First-principles data

C-type yttrium oxide, Al_Y-Ge_Y pair, charge 0, spin 1/2, on the Y site with 6 O at a mean 2.28 Å and the Y site with 6 O at a mean 2.28 Å, about C1 symmetry, nucleus: Y with 6 O at 2.25 to 2.37 Å, 3.79 Å from the atom with the most spin by HSE06 hybrid DFT (remark: this charge is never the stable one; the isotropic part lacks core polarization) -> ⁸⁹Y hyperfine A-tensor eigenvalue of smallest magnitude -6.25 MHz, ⁸⁹Y HFC principal value (middle in magnitude) -6.29 MHz, largest-magnitude principal value of the ⁸⁹Y hyperfine tensor -8.60 MHz